crystal	space group	system	method	result
Bi2AuNiMn2	R3m	-	PET-OMat-S (machine-learned potential)	heat of formation 0.10 eV atom⁻¹
ZnLi6S4	P6_3mc	-	r²SCAN	electron effective mass 0.37 m0
Ca4PBiO	I4mm	+1% (100) biaxial strain	PBE	frequency of the lowest Γ-point optical mode (negative values denote imaginary frequencies) 75.21 cm⁻¹
ordered Cd0.5Hg0.5Te	P-6m2	input structure: Amm2 (No. 38)	PBE+D3(BJ)	mean Fermi speed 3.540 10⁵ m/s; total-energy difference E − E_P-6m2 -0.96 meV per atom